{"compound": "α-cristobalite SiO2 (101) with silanol number α_OH = 4.9 nm⁻² (single silanols)", "system": "surface O atom (bonded to Si, and to Si of the adsorbate; level with the adsorbate-free surface's top heavy atom) beside the adsorbed product of the step O-SiMe2(NMe2)* + O3 → O-SiMe2(NMeCH2-OOOH)* (earlier: SiMe2(NMe2)2 binds at O-H and loses NMe2 as HNMe2), surface coverage 0.61 nm⁻²", "method": "PBEsol ΔSCF on r2SCAN+rVV10 geometries", "remark": "its lab check passed, but had no case like this; the product may have lower forms", "O 1s BE (vs. E_vac of the adsorbate-free surface, one-point calibration to experiment) [eV]": 537.79, "O 1s binding energy shift relative to the substrate peak [eV]": -0.15}